Simulation summary

Task: estimate the HSE06 result for a nearest-neighbor Mn_Ga–V_Ga pair in hexagonal gallium mononitride (charge -2, spin 3/2, about Cs symmetry, nucleus: Ga with 4 N at 1.94 to 1.95 Å, 3.2 Å from the atom with the most spin, mean of 2 alike, the lower in isotropic coupling's size of 2 such) (remark: may be spin-contaminated).
Answer: ⁶⁹Ga quadrupole coupling constant -1.77 MHz, asymmetry parameter η 0.88, spin-up minus spin-down electron count in the atom's Voronoi cell 0.008 electrons, s-projected spin magnetization within the atom's PAW sphere 0.002 electrons, p contribution to the site's PAW-sphere spin magnetisation 0.004 electrons and d-orbital spin population in the atom's PAW sphere 0.002 electrons